First-principles data

RPBE//rev-vdW-DF2 run on SiCl(CH3)3* → SiCl(CH3)2* + CH3* on Mo(110) (remark: the path may rise further; only an estimate, as no saddle converged; a reactant or product has no intact minimum; further bonds break past the saddle; the reactant is unbound in this method, so this means little) finished: reaction barrier measured from the adsorbed reactant = 0.79 eV